First-principles data

orthorhombic Ni3Pt (Cmmm) by DFT (PBE) -> net magnetic moment 0.57 μB/atom; vs measured: Ni0.75Pt0.25 (alloy): saturation moment per atom = 0.44 μB